When the reaction MoO2Br2 → MoO2Br* + Br* at a full inhibitor layer of acetic acid (bound by AcOH → C2H3O* + O* + ½ H2; 3.9 per nm²) on bare Mo(110) (1.54 nm² cell, gas at 10 Pa) is calculated with transition-state theory on r2SCAN+rVV10 (remark: not checked against measurements; an unconfirmed saddle; with estimated vibrations), the Arrhenius activation energy referenced to the adsorbed state at 400 °C is 0.14 eV, the log10 of the pre-exponential factor for the reaction from the adsorbed state in s⁻¹ at 400 °C is 13.2, the log10(k/s⁻¹) from the adsorbed state at 400 °C is 12.2, the log10 of the rate constant of the reverse reaction in s⁻¹ at 400 °C is 11.4 and the base-10 logarithm of the per-site forward rate in s⁻¹ at 400 °C, assuming no reverse reaction is 4.1.